Computed values

Ta3Nb4VC8 (Cm) by MACE-MPA-0 (machine-learned potential) → Debye temperature derived from elastic moduli 429.3 K
AlGa$_{2}$BNP$_{3}$ (Pm, monoclinic) by PBEsol (remark: doubtful) → Debye temperature derived from elastic moduli 579.5 K
CsRbNa$_{2}$Be$_{2}$F$_{8}$ (P3, trigonal) by PET-MAD-S 1.6 (machine-learned potential) → Debye temperature derived from elastic moduli 234.3 K
barium ruthenium tin oxide Ba₂RuSnO₆ (Fm-3m) by MACE-MPA-0 (machine-learned potential) → Debye temperature derived from elastic moduli 433.1 K
BaSrZrTiO$_{6}$ (F$\bar{4}$3m, cubic) by SevenNet-l3i5+D3(BJ) (machine-learned potential) → Debye temperature derived from elastic moduli 555.2 K
YInScAlN4 (Cm) by PBE → Debye temperature derived from elastic moduli 420.4 K
LiCa$_{3}$MgB$_{3}$N$_{6}$ (R$\bar{3}$m, rhombohedral) by PET-OMat-S (machine-learned potential) → Debye temperature derived from elastic moduli 717.9 K
ordered Si$_{0.75}$Ge$_{0.25}$ (P$\bar{4}$m2, tetragonal) by MACE-MPA-0 (machine-learned potential) → Debye temperature derived from elastic moduli 460.5 K
In$_{3}$PAsSb (Cm, monoclinic) by PET-MAD-S 1.6 (machine-learned potential) → Debye temperature derived from elastic moduli 228.6 K
CoIr$_{2}$Si$_{6}$ (Immm, orthorhombic) by PET-OMat-S (machine-learned potential) → Debye temperature derived from elastic moduli 325.2 K
ordered In$_{0.5}$Al$_{0.5}$P (Cm, monoclinic) by PET-MAD-S 1.6 (machine-learned potential) → Debye temperature derived from elastic moduli 373.1 K
SnGeSi$_{2}$O$_{8}$ (P1, triclinic) by rigid-ion Morse (force field) → Debye temperature derived from elastic moduli 300.5 K
manganese pyrovanadate (Mn$_{2}$V$_{2}$O$_{7}$) (C2/m, monoclinic) by LDA → Debye temperature derived from elastic moduli 495.7 K
ordered Cd$_{0.5}$Hg$_{0.5}$S (P$\bar{4}$m2, tetragonal) by PET-OMAD-S (machine-learned potential) → Debye temperature derived from elastic moduli 182.4 K
Ru$_{2}$PtNi (P3m1, trigonal) by PBEsol → Debye temperature derived from elastic moduli 397.6 K
SnPbTe$_{2}$ (P4/mmm, tetragonal) by PBE → Debye temperature derived from elastic moduli 193.6 K; vs lab value: Pb0.50Sn0.50Te (alloy, NaCl structure, Fm-3m): Debye temperature = 181.7 K (from elastic constants, from room-temperature elastic constants)
SnSi$_{2}$C$_{3}$ (Imm2, orthorhombic) by PET-MAD-S 1.6 (machine-learned potential) → Debye temperature derived from elastic moduli 785.9 K
Gd$_{8}$O$_{8}$SeS$_{3}$ (P$\bar{3}$m1, trigonal) by SevenNet-l3i5 (machine-learned potential) → Debye temperature derived from elastic moduli 336.9 K
ordered Sn$_{0.25}$Si$_{0.25}$Ge$_{0.5}$ (P$\bar{4}$m2, tetragonal) by GFN1-xTB (tight binding) → Debye temperature derived from elastic moduli 271.8 K
ordered K$_{0.5}$Na$_{0.5}$H (P4/mmm, tetragonal) by PBEsol+D3 → Debye temperature derived from elastic moduli 386.7 K
Y$_{2}$NiPtSb$_{2}$ (P$\bar{4}$m2, tetragonal) by r²SCAN+rVV10 → Debye temperature derived from elastic moduli 308.6 K
Bi2GaSbTe6 (Cm) by MACE-MPA-0 (machine-learned potential) → Debye temperature derived from elastic moduli 108.2 K
InBi$_{2}$GaO$_{6}$ (R3, rhombohedral) by SevenNet-0 (machine-learned potential) → Debye temperature derived from elastic moduli 293.7 K
SnHfGeSiO$_{8}$ (P2, monoclinic) by SevenNet-0 (machine-learned potential) → Debye temperature derived from elastic moduli 550.0 K
ordered PbTe₀.₂₅S₀.₂₅Se₀.₅ (#139) by MACE-MPA-0 (machine-learned potential) → Debye temperature derived from elastic moduli 172.2 K
CeZr$_{3}$O$_{8}$ (Pm$\bar{3}$m, cubic) by SevenNet-l3i5 (machine-learned potential) → Debye temperature derived from elastic moduli 548.6 K
RuRh (P4/mmm, tetragonal) by PBEsol → Debye temperature derived from elastic moduli 554.3 K
ordered Hf$_{0.5}$Zr$_{0.5}$N (P4/mmm, tetragonal) by PBE → Debye temperature derived from elastic moduli 557.8 K
Sc$_{4}$AlGaN$_{6}$ (C2/m, monoclinic) by r²SCAN+D3(BJ) → Debye temperature derived from elastic moduli 853.1 K
Li4BrCl3 (Pm-3m) by PBE → Debye temperature derived from elastic moduli 353.5 K
ZrSnGe2O8 (P-1) by PBEsol → Debye temperature derived from elastic moduli 660.1 K
SnPbGe$_{2}$Se$_{4}$ (P4/mmm, tetragonal) by r2SCAN → Debye temperature derived from elastic moduli 267.7 K